DFT results

Task: estimate the the RPA on formation and cohesion (on r²SCAN's orbitals) result for Mg2NbN3 (space group C2/c).
Answer: formation energy by the RPA -1.12 eV per atom and cohesive energy by the RPA 5.12 eV per atom

Q: What does r²SCAN give for La5Sn2Te2 (space group Cmce)?
A: The volume is 33.3 Å³ per atom.

Q: What does RPBE give for the (10-10) surface of Cr3AlC2 (space group P63/mmc)?
A: The adsorption energy of H by RPBE is -0.33 eV.

Task: estimate the r²SCAN+rVV10 result for ZnP (space group Pbca).
Answer: formation energy -0.25 eV per atom

Q: What does the study of doping limits (r²SCAN, against HSE06's band edges) give for cubic BaZrO3?
A: The n-type doping limit below the conduction-band bottom is -0.67 eV and the p-type doping limit above the valence-band top is 0.88 eV.

Q: What does r²SCAN give for Sc4NiIr3 (space group I4/mmm)?
A: The formation energy is -0.97 eV per atom.

Q: What does r²SCAN give for a (0001)-oriented MnFeAl surface (space group P6_3/mmc) (remark: perhaps lowered by a distortion)?
A: The surface energy is 1.91 J/m².

Q: What does r²SCAN give for a (101)-oriented HoFe4Al8 surface (space group I4/mmm)?
A: The surface energy is 1.88 J/m².

Task: estimate the DD-r²SCANH result for PmTiSbO6 (space group P312) (remark: 4f levels left out).
Answer: excess of the least direct gap over the band gap by DD-r2SCANH 0.21 eV

Q: What does r²SCAN give for Ba8HfW16O51(TeO3)7 (space group Cm)?
A: The density is 6.70 g/cm³, the energy above competing phases is 12 meV/atom and the cohesive energy is 5.92 eV/atom.

Task: estimate the HSE06, as a correction to r²SCAN+rVV10 result for the (110) surface of Cu2Al2Se3S (space group C2) (remark: from the mean of two faces 0.5 eV apart).
Answer: ionisation energy by HSE06 6.02 eV and electron affinity by HSE06 at the most stable face 3.51 eV

Task: estimate the r²SCAN+rVV10 result for Cu2HgSnTe2S2 (space group C2).
Answer: magnetic moment 0.00 μB per atom

Task: estimate the r²SCAN+rVV10 result for HfTeO5 (space group C2/c).
Answer: magnetic moment 0.00 μB per atom

Task: estimate the r²SCAN result for La2Ni2Bi (space group Cmmm).
Answer: magnetic moment 0.00 μB per atom

Q: What does r²SCAN give for Pt5ZnGa2 (space group Cmmm)?
A: The volume is 14.7 Å³ per atom.

Task: estimate the HSE result for Be8SnSi7As4P12 (space group P1).
Answer: calculated band gap with spin-orbit coupling 1.56 eV, density 3.14 g/cm³ and energy above competing phases 25 meV/atom